Calculated properties

tetragonal ZnMo4Ta5 (P4/mmm, #123) / r2SCAN meta-GGA / C_abs/V of a small sphere in water (400–700 nm): 12 μm²/μm³ / C_abs/V of a small sphere in water (700–1350 nm): 4.4 μm²/μm³
tetragonal Al4Zn3AuLa2 (P-4m2, #115) / r2SCAN meta-GGA / C_abs/V of a small sphere in water (400–700 nm): 14 μm²/μm³ / C_abs/V of a small sphere in water (700–1350 nm): 5.6 μm²/μm³
Er2NiSn6 (Cmmm) / r2SCAN meta-GGA / C_abs/V of a small sphere in water (400–700 nm): 13 μm²/μm³ / C_abs/V of a small sphere in water (700–1350 nm): 4.2 μm²/μm³
monoclinic Bi5Y6Se (C2/m, #12) / r²SCAN+rVV10 / C_abs/V of a small sphere in water (400–700 nm): 11 μm²/μm³ / C_abs/V of a small sphere in water (700–1350 nm): 3.8 μm²/μm³
tetragonal Sn2CaSr (P4/mmm, #123) / r2SCAN meta-GGA / C_abs/V of a small sphere in water (400–700 nm): 27 μm²/μm³ / C_abs/V of a small sphere in water (700–1350 nm): 4.5 μm²/μm³
rhombohedral Cu2Ni7Y3 (R-3m, #166) / r2SCAN meta-GGA / C_abs/V of a small sphere in water (400–700 nm): 17 μm²/μm³ / C_abs/V of a small sphere in water (700–1350 nm): 4.0 μm²/μm³
cubic Fe2NbZr (Fm-3m, #225) / r2SCAN meta-GGA / C_abs/V of a small sphere in water (400–700 nm): 11 μm²/μm³ / C_abs/V of a small sphere in water (700–1350 nm): 4.2 μm²/μm³
tetragonal In4BaGe2 (P42/mnm, #136) / r2SCAN meta-GGA / C_abs/V of a small sphere in water (400–700 nm): 10 μm²/μm³ / C_abs/V of a small sphere in water (700–1350 nm): 2.6 μm²/μm³